1. •C≡C3 dangling-bond defect centered on a top-layer Si site near the SiO2/4H-SiC{0001} interface (model 4), 4H-SiC(0001) Si-face/SiO2, interface no. 1, 1.1 Å on the semiconductor side: DFT-HSE06 (remark: one site in one model; one charge is only metastable; this method failed its lab check) vertical (0 → -1) level relative to the valence band maximum of 4H-SiC 3.56 eV, relaxation energy after the vertical transition from charge 0 to -1 0.21 eV, vertical (-1 → 0) level relative to the valence band maximum of 4H-SiC 3.09 eV, relaxation energy after the vertical transition from charge -1 to 0 0.27 eV, configuration-coordinate difference ΔQ between the 0 and -1 charge states 0.8 amu^½ Å